{"compound": "amorphous InGaZnO4 of low density (4.75 g/cm³)", "system": "O atom (neighbours Ga at 1.83 Å (which has 4 O), Zn at 1.90 Å (4 O), Ga at 1.96 Å (3 O); 2.8 Å from the defect) at interstitial H (charge -1; as H on metal; nearest metals Ga at 1.5 Å, Ga at 3.6 Å, Ga at 3.6 Å and Zn at 3.9 Å)", "method": "HSE06 on r2SCAN geometries", "remark": "such values missed their lab check; a learned potential made the glass; usually not the lowest form at this charge", "quadrupole coupling C_Q of ¹⁷O [MHz]": 5.93, "field-gradient asymmetry η": 0.46}